Relaxed structures from a DFT study of interstitial H near the interface of HfSiO4 on Si(001)

They can include metastable forms and reference structures, such as a clean host or a free molecule. Learned potentials proposed many of the starting structures, and made any amorphous part.

A periodic cell (H5Hf19O88Si123, net moment 1 μB), relaxed in HSE06:
235
Lattice="10.8885 0 0 0 10.8885 0 -1.2979 0.0441 32.6726" pbc="T T T"
O 3.649 6.878 0.127
O 9.207 1.413 0.209
Si 0.253 5.419 0.207
O 0.685 3.852 0.359
Si 4.794 5.747 0.44
Si 5.576 10.206 0.492
Si 10.299 0.314 0.728
Si 8.079 2.498 0.67
Si 2.531 7.929 0.72
Si 7.362 8.6 0.686
Si 1.988 2.927 0.766
Si 6.413 1.232 1.747
Si 3.701 4.124 1.838
Si 6.396 6.811 1.848
Si 3.793 9.502 1.901
Si 9.118 9.547 1.91
Si 0.999 6.731 2.002
Si 0.969 1.35 2.119
Si 9.12 3.985 2.126
Si 5.073 2.667 3.115
Si 7.75 5.464 3.247
Si 10.483 8.146 3.232
Si 7.779 0.015 3.285
Si 2.395 5.414 3.339
Si 5.06 8.105 3.312
Si 2.413 10.84 3.279
Si 10.534 2.719 3.46
Si 3.744 1.365 4.596
Si 6.408 4.036 4.558
Si 9.134 6.801 4.616
Si 1.003 9.48 4.599
Si 6.437 9.505 4.632
Si 9.129 1.333 4.7
Si 1.034 4.086 4.723
Si 3.719 6.782 4.696
Si 2.392 2.69 6.012
Si 7.779 2.734 5.986
Si 5.093 5.395 5.984
Si 10.515 5.462 5.993
Si 2.349 8.157 6.006
Si 7.8 8.154 5.996
Si 10.541 10.848 5.979
Si 5.085 10.887 5.972
Si 1.009 1.326 7.35
Si 6.445 1.354 7.337
Si 9.163 4.083 7.346
Si 3.723 9.53 7.348
Si 9.184 9.502 7.34
Si 3.743 4.059 7.357
Si 0.99 6.803 7.354
Si 6.452 6.77 7.352
Si 5.111 2.716 8.701
Si 10.537 2.711 8.693
Si 2.372 5.437 8.677
Si 7.822 5.433 8.727
Si 5.089 8.154 8.699
Si 10.537 8.161 8.707
Si 2.373 10.878 8.726
Si 7.821 10.876 8.671
Si 9.16 1.345 10.041
Si 1.036 4.079 10.04
Si 6.481 9.516 10.049
Si 3.762 1.367 10.051
Si 6.456 4.065 10.081
Si 3.716 6.792 10.056
Si 9.19 6.811 10.067
Si 1.011 9.501 10.073
Si 7.801 2.677 11.43
Si 2.438 2.756 11.397
Si 5.092 5.449 11.413
Si -0.311 5.455 11.386
Si 2.372 8.144 11.44
Si 7.834 8.164 11.432
Si -0.366 10.873 11.385
Si 5.131 10.899 11.394
Si 1.054 1.355 12.641
Si 9.197 4.086 12.676
Si 3.785 9.531 12.725
Si 6.44 1.331 12.849
Si 3.785 4.1 12.829
Si 1.022 6.777 12.824
Si 6.449 6.803 12.772
Si 9.185 9.535 12.802
Si -0.274 2.735 13.937
Si 2.404 0.022 14.004
Si 7.812 5.379 14.049
Si 5.133 8.225 14.138
Si 5.117 2.732 14.239
Si 2.431 5.459 14.203
Si -0.36 8.153 14.157
Si 7.805 10.843 14.208
Si 9.27 1.428 15.295
Si 1.021 4.02 15.414
Si 9.055 6.804 15.425
Si 1.115 9.539 15.39
Si 3.639 1.364 15.496
Si 3.828 6.857 15.543
Si 6.57 4.057 15.582
Si 6.488 9.469 15.679
Si -0.164 0.172 16.585
Si -0.523 5.295 16.577
Si 5.598 5.867 16.708
Si 8.332 2.957 16.8
Si 2.717 8.521 16.809
Si 4.875 10.778 16.812
Si 1.982 2.42 16.867
Si 7.302 7.528 16.887
O 9.333 4.197 17.23
O 0.876 1.248 17.319
O 3.821 9.639 17.512
H 9.964 10.326 17.624
O 0.295 6.172 17.669
O 5.353 0.795 18.097
O 8.203 2.055 18.121
H 5.214 5.51 18.094
O 2.066 8.2 18.272
O 2.344 2.948 18.351
O 7.638 7.529 18.494
Hf 0.598 7.155 19.302
O 3.175 0.646 19.629
Si 4.806 0.997 19.6
O -0.295 0.452 19.841
O 9.941 8.562 19.77
Hf 3.21 9.419 19.883
Hf 8.859 1.73 19.966
Hf 1.547 2.109 20.004
O 9.831 5.884 20.019
O 4.168 7.737 20.047
O 5.114 2.454 20.199
O -0.094 3.261 20.164
O 4.364 5.06 20.235
O 7.532 0.397 20.313
O 1.973 6.251 20.309
O 1.293 9.218 20.337
Hf 8.268 7.297 20.354
O 8.353 3.643 20.477
Si -0.204 9.844 20.506
O 5.23 10.544 20.472
Si 9.742 4.392 20.739
Si 3.541 6.382 20.713
Si 4.285 3.632 20.988
O 2.747 3.184 21.086
O 7.628 8.991 21.268
Si 6.65 10.364 21.442
O 7.091 6.24 21.659
O 1.427 0.956 21.894
O 3.202 9.761 22.049
O 9.361 1.66 22.117
O -0.587 9.911 22.067
O -0.884 4.742 22.307
O 3.659 6.607 22.287
O 9.332 7.368 22.348
O 4.964 3.889 22.468
O 5.774 9.246 22.605
Si 2.708 0.296 22.713
O 6.953 0.556 22.665
O 3.884 1.342 22.913
Si 8.054 1.656 23.134
Si 9.71 6.05 23.226
Hf 7.391 8.011 23.193
Hf -0.143 0.396 23.317
Hf 6.604 5.049 23.318
Hf 4.173 8.199 23.332
O 7.344 3.084 23.381
O 5.781 6.965 23.888
O 2.138 7.999 24.042
O 8.297 5.903 24.052
O 1.891 10.904 24.097
Hf 4.676 2.666 24.159
O 0.096 6.202 24.183
O 8.949 0.99 24.358
O 7.903 9.126 24.668
Si 1.397 6.821 24.894
O 5.74 1.3 25.036
O -0.185 10.029 24.955
O 5.695 4.389 25.151
O 2.507 5.675 25.21
O 4.021 9.241 25.171
O 3.117 3.125 25.27
Hf 1.789 9.444 25.728
Hf 8.912 10.311 25.806
Si 2.628 4.377 26.17
O 1.018 7.682 26.209
Si 5.978 1.105 26.594
Si 4.572 9.308 26.696
O 7.498 0.642 26.931
O 1.167 4.22 26.869
O -1.01 1.186 26.965
O 5.711 8.219 27.063
O 5.079 10.776 27.108
Hf 5.808 4.441 27.187
O 1.25 10.659 27.206
O 5.771 2.512 27.322
O 3.69 4.576 27.412
O 9.057 9.174 27.417
O 3.207 9.127 27.525
O 7.723 4.781 27.677
Si 0.261 0.796 27.829
O 1.185 2.029 28.417
O 5.255 6.17 28.606
Si 5.86 7.68 28.608
Hf 8.466 1.121 28.68
Hf 0.696 4.136 28.716
O 9.665 3.276 28.825
Si 8.76 4.671 28.909
O -0.804 5.679 28.95
Si 8.538 8.913 28.913
O 7.438 7.712 28.997
O 3.572 0.88 29.132
O -0.538 0.331 29.196
O 1.802 5.79 29.405
O 7.901 10.292 29.461
Si 2.333 1.727 29.625
O 5.389 3.854 29.564
O 4.965 8.585 29.581
Hf 3.777 5.044 29.68
Hf 3.424 9.809 29.675
O 7.315 2.128 29.848
O -1.033 8.537 29.84
O 2.457 3.347 29.893
O 1.663 8.851 29.872
Hf 0.419 7.116 30.188
O 7.857 4.632 30.266
Si 6.698 3.476 30.447
O 1.588 0.733 30.67
Hf 0.207 10.153 30.796
O 3.952 5.395 31.587
O -0.194 5.929 31.57
O 3.833 10.221 31.6
O 6.275 3.321 31.994
H 6.484 8.243 31.988
O 0.49 8.476 32.014
O -1.067 10.798 32.085
H 1.232 2.398 32.192
H 8.401 5.592 32.585

A periodic cell (H5Hf19O88Si123, charge -1), relaxed in HSE06:
235
Lattice="10.8885 0 0 0 10.8885 0 -1.2979 0.0441 32.6726" pbc="T T T"
O 0.775 3.801 0.116
O 3.673 6.919 0.128
O 9.201 1.432 0.217
Si 0.146 5.343 0.243
Si 4.796 5.771 0.462
Si 5.597 10.243 0.522
Si 10.303 0.346 0.73
Si 8.131 2.576 0.713
Si 2.011 2.917 0.726
Si 2.532 7.938 0.745
Si 7.364 8.613 0.703
Si 6.446 1.274 1.757
Si 3.686 4.14 1.839
Si 9.343 4.178 1.917
Si 6.417 6.811 1.866
Si 3.8 9.524 1.909
Si 9.131 9.562 1.911
Si 0.984 6.709 1.97
Si 0.962 1.392 2.124
Si 5.07 2.682 3.113
Si 7.812 5.41 3.182
Si 10.489 8.136 3.219
Si 7.784 0.025 3.29
Si 2.375 5.421 3.337
Si 5.064 8.112 3.312
Si 2.406 10.862 3.272
Si 10.475 2.766 3.407
Si 6.429 4.055 4.527
Si 3.742 1.377 4.591
Si 9.123 6.791 4.59
Si 1.002 9.485 4.584
Si 6.442 9.511 4.63
Si 9.141 1.354 4.684
Si 1.013 4.073 4.702
Si 3.715 6.786 4.686
Si 2.385 2.699 6.002
Si 7.776 2.739 5.972
Si 5.104 5.4 5.962
Si 10.514 5.467 5.976
Si 2.349 8.165 5.996
Si 7.806 8.151 5.982
Si 5.085 10.895 5.965
Si 10.541 10.858 5.963
Si 1.01 1.329 7.341
Si 6.447 1.361 7.329
Si 3.747 4.068 7.339
Si 9.163 4.089 7.333
Si 0.988 6.807 7.342
Si 6.452 6.774 7.34
Si 3.724 9.536 7.34
Si 9.188 9.507 7.325
Si 5.109 2.722 8.691
Si 10.536 2.716 8.682
Si 2.374 5.443 8.664
Si 7.823 5.436 8.717
Si 5.091 8.158 8.69
Si 10.538 8.166 8.697
Si 2.373 10.883 8.72
Si 7.823 10.878 8.66
Si 9.161 1.348 10.033
Si 3.763 1.372 10.044
Si 1.038 4.082 10.029
Si 3.717 6.795 10.048
Si 6.482 9.52 10.041
Si 6.457 4.068 10.074
Si 9.191 6.815 10.058
Si 1.011 9.503 10.067
Si 7.801 2.679 11.424
Si 2.438 2.759 11.39
Si -0.31 5.457 11.378
Si 5.092 5.452 11.408
Si 2.373 8.146 11.435
Si 7.835 8.166 11.426
Si -0.366 10.875 11.38
Si 5.132 10.902 11.387
Si 1.055 1.356 12.637
Si 9.199 4.089 12.671
Si 3.787 9.534 12.721
Si 6.44 1.332 12.844
Si 3.785 4.102 12.825
Si 1.022 6.778 12.819
Si 6.45 6.805 12.768
Si 9.185 9.536 12.798
Si -0.273 2.737 13.933
Si 2.405 0.023 14.002
Si 7.813 5.38 14.046
Si 5.134 8.227 14.137
Si 5.117 2.732 14.236
Si 2.431 5.46 14.2
Si -0.36 8.153 14.154
Si 7.804 10.843 14.205
Si 9.27 1.428 15.291
Si 1.023 4.019 15.414
Si 9.056 6.804 15.426
Si 1.117 9.538 15.389
Si 3.639 1.363 15.497
Si 3.829 6.858 15.541
Si 6.572 4.055 15.58
Si 6.489 9.468 15.681
Si -0.164 0.171 16.581
Si -0.523 5.292 16.576
Si 5.599 5.866 16.706
Si 8.334 2.953 16.8
Si 2.717 8.52 16.811
Si 4.875 10.777 16.815
Si 1.981 2.418 16.87
Si 7.304 7.527 16.892
O 9.334 4.195 17.232
O 0.874 1.245 17.318
O 3.821 9.638 17.517
H 9.963 10.326 17.62
O 0.293 6.167 17.673
O 5.351 0.795 18.103
O 8.208 2.05 18.122
H 5.213 5.509 18.092
O 2.066 8.195 18.275
O 2.342 2.94 18.358
O 7.637 7.523 18.5
Hf 0.599 7.149 19.304
O 3.175 0.641 19.635
Si 4.806 0.992 19.607
O -0.292 0.443 19.842
O 9.942 8.555 19.774
Hf 3.212 9.414 19.891
Hf 8.861 1.72 19.968
Hf 1.548 2.102 20.013
O 9.832 5.877 20.023
O 4.168 7.729 20.053
O 5.114 2.447 20.211
O -0.091 3.257 20.171
O 4.367 5.051 20.25
O 7.533 0.388 20.313
O 1.975 6.244 20.309
O 1.295 9.21 20.342
Hf 8.264 7.288 20.364
O 8.354 3.634 20.472
Si -0.203 9.836 20.511
O 5.231 10.538 20.476
Si 9.74 4.385 20.742
Si 3.542 6.375 20.721
Si 4.287 3.624 21.005
O 2.747 3.179 21.094
O 7.628 8.986 21.274
Si 6.651 10.36 21.449
O 7.091 6.231 21.666
O 1.426 0.948 21.899
O 9.365 1.649 22.114
O 3.203 9.759 22.054
O -0.587 9.901 22.07
O 9.997 4.735 22.31
O 3.656 6.601 22.294
O 9.331 7.361 22.349
O 4.961 3.877 22.487
O 5.776 9.245 22.61
Si 2.706 0.292 22.723
O 6.954 0.56 22.663
O 3.876 1.344 22.924
Si 8.061 1.654 23.136
Si 9.706 6.045 23.229
Hf 7.391 8.006 23.203
Hf -0.144 0.38 23.33
Hf 6.604 5.035 23.342
Hf 4.174 8.196 23.341
O 7.374 3.093 23.378
O 5.78 6.962 23.895
O 2.142 7.99 24.048
O 8.297 5.905 24.061
O 1.889 10.895 24.105
Hf 4.644 2.672 24.191
O 0.096 6.198 24.177
O 8.952 0.983 24.358
O 7.904 9.129 24.669
Si 1.394 6.816 24.898
O 5.732 1.305 25.034
O -0.191 10.018 24.958
O 5.684 4.379 25.158
O 2.493 5.664 25.216
O 4.029 9.232 25.17
O 3.081 3.118 25.294
Hf 1.798 9.434 25.75
Hf 8.915 10.306 25.826
Si 2.604 4.377 26.196
O 1.007 7.677 26.209
Si 5.974 1.1 26.594
Si 4.567 9.298 26.704
O 7.496 0.647 26.93
O 1.147 4.233 26.9
O -1.014 1.176 26.963
O 5.699 8.204 27.07
O 5.084 10.765 27.1
Hf 5.792 4.435 27.224
O 1.239 10.662 27.2
O 5.747 2.505 27.316
O 3.679 4.58 27.419
O 9.05 9.159 27.425
O 3.189 9.128 27.509
O 7.712 4.768 27.689
Si 0.254 0.796 27.837
O 1.182 2.028 28.417
O 5.243 6.167 28.626
Si 5.849 7.677 28.623
Hf 8.46 1.119 28.693
O 9.645 3.249 28.834
Hf 0.68 4.131 28.754
Si 8.743 4.646 28.931
Si 8.538 8.902 28.93
O -0.823 5.651 28.991
O 7.428 7.708 29.004
O 3.579 0.883 29.116
O -0.544 0.329 29.198
O 1.793 5.776 29.425
O 7.897 10.285 29.46
Si 2.337 1.72 29.619
O 5.369 3.845 29.552
O 4.95 8.593 29.579
Hf 3.759 5.046 29.711
Hf 3.415 9.826 29.726
O 7.276 2.108 29.836
O 2.45 3.336 29.906
O -1.038 8.53 29.86
O 1.675 8.848 29.903
O 7.827 4.6 30.272
Hf 0.408 7.09 30.264
Si 6.665 3.451 30.459
O 1.606 0.7 30.645
Hf 0.198 10.14 30.808
O 3.949 5.401 31.603
O -0.154 5.953 31.647
O 3.862 10.253 31.621
O 6.239 3.297 31.998
H 6.473 8.261 31.999
O 0.488 8.51 32.048
O -1.074 10.83 32.073
H 1.387 2.274 32.277
H 8.46 5.849 32.327

A periodic cell (H9Hf38O176Si246, charge +1), relaxed in HSE06:
469
Lattice="10.8885 10.8885 0 -10.8885 10.8885 0 -1.2979 0.0441 32.6726" pbc="T T T"
O 1.18 3.929 0.094
O 3.586 6.813 0.099
O 3.593 17.687 0.105
O -1.644 12.313 0.192
O 9.241 12.311 0.162
O 1.11 14.774 0.195
Si 4.808 5.762 0.444
Si -5.29 10.2 0.446
Si 0.473 16.234 0.391
Si 4.833 16.645 0.429
Si 0.243 5.227 0.466
Si 5.616 10.245 0.458
Si -3.473 8.634 0.637
Si 7.413 8.651 0.646
Si -2.845 13.316 0.639
Si 8.106 13.393 0.632
Si 2.543 7.926 0.734
Si -0.548 11.209 0.712
Si 10.344 11.235 0.707
Si 2.565 18.825 0.705
Si 2.26 2.881 0.761
Si 2.263 13.737 0.796
H -1.098 15.76 0.797
Si -1.566 4.181 1.738
Si -4.446 6.856 1.804
Si 6.417 6.878 1.805
Si -4.462 12.08 1.766
Si 6.483 12.128 1.762
Si 3.826 4.147 1.91
Si -7.053 9.511 1.877
Si 3.84 9.519 1.869
Si -1.718 9.553 1.896
Si 9.165 9.58 1.891
Si 3.848 15.022 1.898
Si -1.788 14.887 2.023
Si 1.029 1.411 2.063
Si 1.097 6.725 2.068
Si 1.035 12.255 2.075
Si 1.117 17.661 2.098
Si -3.006 5.479 3.102
Si -0.342 8.163 3.235
Si -8.436 10.875 3.24
Si -5.724 13.56 3.155
Si 5.19 13.56 3.16
Si -3.101 16.418 3.197
Si -0.372 19.074 3.239
Si -0.322 2.848 3.301
Si -5.766 8.136 3.292
Si 5.11 8.15 3.306
Si -3.051 10.904 3.28
Si 2.47 10.858 3.263
Si 7.841 10.922 3.293
Si 2.494 5.425 3.395
Si -0.265 13.683 3.372
Si 2.512 16.302 3.383
Si -4.384 14.946 4.55
Si 6.556 14.965 4.502
Si -1.708 6.81 4.575
Si -4.398 9.524 4.629
Si 1.066 9.507 4.586
Si 6.491 9.535 4.631
Si -7.098 12.261 4.587
Si -1.696 12.287 4.634
Si 3.804 12.267 4.587
Si 9.213 12.315 4.61
Si -1.708 17.713 4.605
Si 1.068 20.405 4.58
Si 1.07 4.1 4.693
Si 3.805 6.821 4.712
Si 1.092 15.005 4.719
Si 3.814 17.709 4.705
Si -0.284 10.902 5.936
Si 10.599 10.916 5.924
Si 5.21 16.304 5.947
Si 2.43 2.704 5.989
Si -0.323 5.485 5.97
Si -3.032 8.161 5.973
Si 2.408 8.189 6.005
Si 7.848 8.178 5.989
Si -5.754 10.905 5.966
Si 5.138 10.91 5.975
Si 2.449 13.591 5.999
Si -3.029 13.65 5.981
Si 7.866 13.654 5.966
Si -5.707 16.313 5.978
Si -0.323 16.377 5.984
Si 2.41 19.078 5.993
Si -1.66 4.112 7.338
Si -4.369 6.793 7.346
Si 1.039 6.829 7.332
Si -1.65 9.54 7.293
Si -7.112 9.554 7.345
Si 3.777 9.557 7.348
Si 9.243 9.554 7.294
Si -9.825 12.237 7.338
Si 1.065 12.24 7.34
Si -4.388 12.268 7.315
Si 6.509 12.278 7.31
Si -7.091 14.97 7.32
Si -1.661 14.998 7.346
Si 3.82 14.978 7.312
Si 1.045 17.725 7.335
Si -4.371 17.683 7.356
Si -3.016 10.896 8.648
Si 7.873 10.904 8.649
Si 2.436 16.349 8.645
Si -0.296 2.734 8.685
Si -3.007 5.454 8.722
Si 2.424 5.46 8.653
Si -5.746 8.171 8.688
Si -0.302 8.197 8.679
Si 5.14 8.175 8.695
Si -8.467 10.9 8.719
Si 2.422 10.902 8.722
Si -5.73 13.629 8.68
Si -0.294 13.622 8.689
Si 5.166 13.631 8.68
Si -3.008 16.344 8.729
Si -0.302 19.091 8.678
Si -1.681 1.369 10.026
Si 1.09 4.103 10.023
Si -7.124 6.813 10.04
Si -1.647 6.845 10.047
Si 3.761 6.812 10.041
Si -4.359 9.54 10.03
Si 6.532 9.544 10.031
Si -7.078 12.28 10.035
Si -1.683 12.254 10.024
Si 3.813 12.284 10.034
Si 1.097 14.995 10.019
Si -1.644 17.736 10.048
Si -4.384 4.089 10.068
Si -9.832 9.525 10.061
Si 1.055 9.524 10.059
Si -4.388 14.975 10.067
Si -3.045 2.698 11.418
Si -5.755 5.469 11.404
Si -0.264 5.481 11.367
Si -8.473 8.163 11.428
Si -3.012 8.185 11.42
Si 2.414 8.163 11.428
Si -11.214 10.894 11.375
Si -5.714 10.918 11.379
Si -0.326 10.892 11.375
Si 5.175 10.92 11.379
Si -3.046 13.584 11.416
Si -8.406 13.664 11.385
Si 2.484 13.666 11.384
Si -5.757 16.357 11.404
Si -0.26 16.371 11.364
Si -3.011 19.075 11.419
Si -9.795 12.265 12.627
Si 1.094 12.265 12.624
Si -1.651 4.113 12.656
Si -7.064 9.553 12.711
Si 3.824 9.553 12.71
Si -1.649 15.001 12.652
Si -4.403 6.828 12.758
Si 1.062 6.798 12.812
Si -1.667 9.556 12.792
Si -4.41 12.238 12.835
Si 6.479 12.24 12.836
Si -7.066 15.006 12.818
Si 3.824 15.008 12.819
Si -4.402 17.716 12.756
Si 1.064 17.687 12.812
Si -1.666 20.445 12.792
Si -0.241 2.756 13.921
Si -0.24 13.644 13.918
Si -3.041 5.401 14.033
Si -8.45 10.93 13.994
Si 2.438 10.929 13.993
Si -3.039 16.289 14.03
Si -5.726 8.243 14.132
Si -0.326 8.17 14.147
Si 5.163 8.242 14.13
Si -0.326 19.059 14.147
Si 2.464 5.474 14.193
Si -3.052 10.859 14.2
Si 7.837 10.859 14.2
Si -5.74 13.633 14.229
Si 5.148 13.633 14.23
Si 2.465 16.363 14.194
Si -1.589 1.446 15.276
Si -1.589 12.334 15.275
Si 1.05 4.039 15.4
Si -1.805 6.825 15.415
Si -9.744 9.558 15.376
Si 1.146 9.557 15.375
Si 1.051 14.927 15.399
Si -1.804 17.713 15.414
Si -7.034 6.873 15.535
Si 3.854 6.872 15.533
Si -7.224 12.274 15.49
Si 3.665 12.272 15.489
Si -4.286 4.073 15.559
Si -4.285 14.96 15.557
Si -4.373 9.488 15.673
Si 6.517 9.486 15.671
Si -0.502 5.305 16.567
Si -11.027 11.078 16.569
Si -0.138 11.077 16.567
Si -0.501 16.193 16.565
Si -5.264 5.876 16.694
Si -5.265 16.762 16.691
Si -2.533 2.968 16.785
Si -8.155 8.533 16.806
Si 2.734 8.531 16.806
Si -5.998 10.792 16.813
Si 4.891 10.789 16.81
Si -2.532 13.856 16.785
Si -3.563 7.544 16.876
Si -8.888 13.328 16.864
Si 2.001 13.326 16.863
Si -3.563 18.429 16.875
O -1.527 4.201 17.22
O -1.526 15.09 17.219
O -9.993 12.151 17.314
O 0.895 12.151 17.312
O 3.837 9.648 17.504
O -7.053 9.651 17.507
H -0.904 10.334 17.597
H -0.904 21.224 17.598
O 0.307 6.183 17.662
O 0.308 17.072 17.66
O -2.687 2.063 18.099
H -5.647 5.512 18.079
O -5.537 11.701 18.102
O 5.353 11.697 18.099
O -2.684 12.951 18.099
H -5.647 16.397 18.077
O -8.815 8.211 18.265
O 2.074 8.209 18.265
O -8.541 13.857 18.349
O 2.349 13.856 18.348
O -3.25 7.543 18.485
O -3.249 18.426 18.483
Hf 0.589 7.17 19.294
Hf 0.587 18.058 19.293
O -7.732 11.545 19.62
O 3.157 11.542 19.616
Si -6.1 11.897 19.6
Si 4.788 11.895 19.596
O -0.966 8.569 19.764
O -11.21 11.348 19.826
O -0.318 11.348 19.827
O -0.968 19.456 19.763
Hf -7.692 9.429 19.878
Hf 3.199 9.427 19.882
Hf -2.055 1.736 19.953
O -1.073 5.895 20.007
Hf -2.051 12.625 19.953
Hf -9.362 13.006 19.987
Hf 1.528 13.003 19.987
O -1.07 16.781 20.007
O -6.736 7.747 20.064
O 4.154 7.743 20.064
O -0.115 3.268 20.152
O -5.797 13.348 20.214
O 5.092 13.348 20.204
O -0.111 14.156 20.153
O -6.543 15.952 20.246
O 4.343 15.954 20.237
O 1.955 6.262 20.305
O -9.616 9.231 20.318
O 1.275 9.228 20.319
O -3.384 11.296 20.306
O 7.505 11.291 20.303
O 1.954 17.153 20.305
Hf -2.638 7.306 20.352
Hf -2.639 18.188 20.351
O -2.558 3.651 20.453
Si -0.223 9.853 20.494
O 5.202 10.549 20.468
O -5.685 10.551 20.471
O -2.554 14.539 20.453
Si -0.226 20.741 20.492
Si -1.169 4.4 20.721
Si 3.521 6.387 20.719
Si -1.165 15.288 20.723
Si 3.52 17.276 20.715
Si -6.633 14.523 20.997
Si 4.257 14.525 20.986
O -8.172 14.077 21.084
O 2.719 14.077 21.079
O -3.289 9 21.265
O 7.595 8.993 21.26
Si -4.264 10.376 21.438
Si 6.623 10.369 21.434
O -3.826 6.246 21.654
O -3.826 17.126 21.657
O -9.499 11.851 21.882
O 1.394 11.85 21.882
O -7.717 9.773 22.046
O 3.171 9.769 22.047
O -1.559 1.666 22.106
O -0.609 9.915 22.055
O -1.553 12.552 22.106
O -0.614 20.804 22.053
O -0.922 4.745 22.293
O -7.262 6.604 22.292
O 3.625 6.605 22.295
O -1.589 7.373 22.344
O -0.918 15.635 22.294
O -1.59 18.259 22.341
O -5.973 14.778 22.489
O 4.924 14.78 22.474
O 5.741 9.25 22.601
O -5.145 9.255 22.604
Si -8.223 11.193 22.707
Si 2.67 11.191 22.707
O -3.966 11.461 22.658
O 6.921 11.453 22.654
O 3.838 12.244 22.915
O -7.062 12.251 22.929
Si -2.863 12.562 23.122
Si 8.019 12.556 23.121
Si -1.219 6.049 23.215
Hf -3.533 8.015 23.185
Si -1.219 16.939 23.216
Hf -3.537 18.898 23.183
Hf -4.32 5.054 23.309
Hf -6.749 8.205 23.321
Hf 4.139 8.203 23.329
Hf -11.072 11.292 23.301
Hf -0.179 11.293 23.303
Hf -4.317 15.935 23.316
O -3.568 3.1 23.369
O -3.543 14.003 23.365
O -5.142 6.971 23.882
O 5.745 6.969 23.886
O -2.628 5.907 24.046
O -8.797 8.002 24.027
O 2.093 7.998 24.033
O -2.628 16.799 24.048
O -9.044 10.907 24.088
O 1.85 10.907 24.089
O 0.054 6.194 24.174
Hf -6.318 13.588 24.188
Hf 4.612 13.57 24.167
O 0.053 17.089 24.176
O -1.975 11.89 24.349
O 8.91 11.886 24.346
O -3.029 9.134 24.665
O 7.86 9.131 24.658
Si 1.346 6.827 24.886
O -0.23 10.04 24.95
Si 1.352 17.714 24.88
O -0.23 20.923 24.948
O -5.21 12.233 25.027
O 5.685 12.193 25.017
O -5.241 4.394 25.152
O 2.444 5.679 25.231
O -6.92 9.228 25.169
O 3.967 9.221 25.18
O -5.254 15.281 25.164
O 2.455 16.566 25.208
O -7.867 14.023 25.331
O 3.054 14.019 25.293
Hf -9.153 9.447 25.708
Hf 1.736 9.446 25.715
Hf -2.024 10.326 25.793
Hf 8.863 10.321 25.787
Si 2.541 4.401 26.216
O 0.958 7.693 26.195
Si 2.561 15.278 26.178
O 0.973 18.575 26.197
Si -4.97 12.009 26.582
Si 5.921 11.991 26.576
Si -6.36 9.297 26.689
Si 4.521 9.291 26.703
O 1.09 4.281 26.947
O -3.443 11.563 26.92
O 7.451 11.555 26.913
O 1.103 15.137 26.892
O -1.052 1.187 26.954
O -1.062 12.075 26.966
O -5.235 8.198 27.066
O 5.643 8.188 27.081
O -5.84 10.764 27.075
O 5.054 10.753 27.089
Hf -5.149 4.431 27.185
O -9.684 10.642 27.211
O 1.194 10.638 27.213
Hf -5.157 15.331 27.198
O -5.215 13.404 27.327
O 5.672 13.394 27.297
O -1.897 9.195 27.417
O 3.617 15.491 27.425
O -1.904 20.071 27.406
O -7.72 9.124 27.531
O 3.159 9.125 27.542
O -7.279 15.498 27.453
O -3.24 4.734 27.733
O -3.245 15.644 27.727
Si -10.675 11.676 27.816
Si 0.206 11.669 27.825
O -9.748 12.909 28.401
O 1.132 12.906 28.4
O -5.689 6.156 28.625
Si -5.086 7.667 28.613
Si 5.794 7.666 28.63
O -5.697 17.043 28.645
Hf -2.479 11.997 28.676
Hf 8.413 12 28.665
Hf 0.623 14.994 28.732
Hf 0.61 4.104 28.785
O -1.307 3.222 28.881
Si -2.411 8.909 28.908
O -1.295 14.137 28.859
Si -2.418 19.8 28.9
Si -2.228 4.609 28.984
O -3.507 7.705 28.996
Si -2.208 15.529 28.957
O -0.881 16.535 29.006
O -3.511 18.595 29.006
O -0.909 5.617 29.07
O -7.342 11.739 29.087
O 3.529 11.739 29.091
O -11.473 11.211 29.184
O -0.591 11.205 29.193
O -3.041 10.284 29.473
O 7.852 10.287 29.466
O 5.279 14.705 29.546
O 1.673 16.629 29.549
O -5.986 8.57 29.586
O 4.898 8.566 29.605
Hf -7.537 9.783 29.648
Si -8.576 12.589 29.582
Si 2.299 12.592 29.588
O -5.596 14.724 29.588
Hf 3.699 5.041 29.708
O 1.627 5.719 29.656
Hf 3.346 9.782 29.675
Hf 3.71 15.929 29.677
O -1.089 8.518 29.835
O -3.66 12.996 29.826
O 7.199 12.973 29.794
O -1.085 19.419 29.815
O -9.293 8.784 29.875
O 1.604 8.795 29.937
O -8.469 14.198 29.893
O 2.404 14.209 29.882
O -3.147 4.562 30.327
O -3.111 15.485 30.318
Hf 0.276 17.973 30.261
Si -4.315 3.408 30.43
Hf 0.177 7.02 30.404
Si -4.279 14.332 30.444
O -9.313 11.562 30.609
O 1.56 11.58 30.625
Hf -10.711 10.126 30.747
Hf 0.187 10.11 30.75
O 3.967 5.382 31.607
O -7.073 10.223 31.575
O 3.833 10.258 31.587
O 3.963 16.276 31.58
O -0.745 16.978 31.642
O -0.934 6.101 31.74
H -4.34 8.28 31.944
H 6.544 8.277 31.957
O -4.689 14.146 31.996
O 6.134 14.089 31.964
O 0.46 19.329 32.027
O 0.41 8.432 32.068
O -11.931 10.784 32.074
O -1.043 10.791 32.075
H -9.232 13.111 32.337
H 1.605 13.119 32.319
